DFT results

With hybrid DFT (HSE06), we obtain for Ag2In2TeSe3 in C2 a calculated band gap of 0.94 eV.
Calculations on ullmannite-type IrSbS with DD-r2SCANH yield a calculated band gap of 2.13 eV.